- Tl2VO3 (space group Pnma): r2SCAN+U calculated least direct gap 0.90 eV, calculated band gap with spin-orbit coupling 0.85 eV
- Zn₂AuInTe₄ (space group Pmn2₁): r2SCAN volume 30.9 Å³ per atom
- thallium hexafluorosilicate (Tl₂SiF₆) (space group Fm-3m): AFQMC on the volume (against r2SCAN+rVV10) correction by AFQMC to the volume 4.7 %
- CrB-type NbB (space group Cmcm): r2SCAN, for the best-conducting or the mean polarisation (remark: above a zero of ε1 at 2.38 eV that is too damped to count) energy of the lowest plasmon for the best-conducting or the mean polarisation 21.96 eV
- bismuth iodate sulfate (Bi(IO₃)(SO₄)) (space group P2₁/c): r2SCAN shear modulus 23 GPa, Young's modulus 59 GPa
- BiScS₃ (space group Pnma): r2SCANh calculated least direct gap 2.75 eV, calculated band gap with spin-orbit coupling 2.11 eV, density 5.18 g/cm³, energy above competing phases 27 meV/atom
- bismuth stannate (Bi₂Sn₂O₇) (space group I-42d): SCAN formation energy -1.54 eV per atom
- Ca3Bi2Te6 (space group P2/m): r2SCAN+rVV10 formation energy -1.16 eV per atom
- SrZnSiS₄ (space group P3₁): r2SCAN+rVV10 largest coupling of a longitudinal thickness vibration 0.1 %, largest longitudinal piezoelectric strain coefficient 1.4 pC/N, largest longitudinal piezoelectric stress coefficient 0.08 C/m², largest transverse coefficient e31,f of a clamped film 0.11 C/m², largest longitudinal piezoelectric voltage coefficient 18.2 mV m/N, largest harvesting figure e31,f²/ε 0.1 GPa
- TlNbSe₃ (space group P2₁2₁2₁): r2SCAN+rVV10 formation energy -0.76 eV per atom
- lutetium tritelluride (LuTe₃) (space group Cmcm): r2SCAN+D4 formation energy -0.93 eV per atom
- BaPdO3 (space group P63cm), temperature: 300: Boltzmann equation in r2SCAN mean width of the phonons, as a share of their frequency, in r2SCAN at 300 K 1.4 %, share of the lattice thermal conductivity that is tunnelling between modes at 300 K by the Boltzmann equation in r2SCAN 3.64 %